First-principles data

When a neutral Au antisite on the Cu site (AuCu) in Mg2AuCu3 (space group #166) (under -0.75% of biaxial strain in the (0001) plane ({111} on the underlying cubic axes), 24-atom cell) is calculated with PBE, the electronic DOS in a window of about ±0.4 eV centered on the Fermi energy is 0.380 states/eV per atom.
We ran LAK on an As atom occupying a Sb lattice site (AsSb) (4-fold site) in Ir3Ge7-type molybdenum antimonide (7.14% As) (remark: doubtful) and found that its electronic DOS in a window of about ±0.4 eV centered on the Fermi energy is 0.673 states/eV per atom.
We ran LDA on Li2RuSb2 (space group #63) and found that its electronic DOS in a window of about ±0.4 eV centered on the Fermi energy is 0.491 states/eV per atom.
When the neutral Ta vacancy (VTa) in Ta2NbRu3 (space group #123) (24-atom cell) is calculated with PW91 (remark: doubtful: the average over energy may be far from the value at the Fermi level itself, and can even change the other way), the electronic DOS in a window of about ±0.4 eV centered on the Fermi energy is 0.750 states/eV per atom.
When a neutral Si antisite on the Ge site (SiGe) in Si4GeC3 (space group #215) (32-atom cell) is calculated with PBE (remark: doubtful), the electronic DOS in a window of about ±0.4 eV centered on the Fermi energy is 0.104 states/eV per atom.
We ran PBEsol on a B atom occupying a C lattice site (BC) in Nb2AlC MAX phase (1 in 8) and found that its electronic DOS in a window of about ±0.4 eV centered on the Fermi energy is 0.359 states/eV per atom.
We ran LDA (VWN) on MoRu5 (space group #187) and found that its electronic DOS in a window of about ±0.4 eV centered on the Fermi energy is 0.871 states/eV per atom.
When Cu3Co3S4Se2 (space group #156) is calculated with PBE+rVV10L, the electronic DOS in a window of about ±0.4 eV centered on the Fermi energy is 0.724 states/eV per atom, the spin polarization near the Fermi level is -8.78 % and the largest local magnetic moment (spin contribution) is 0.822 μB.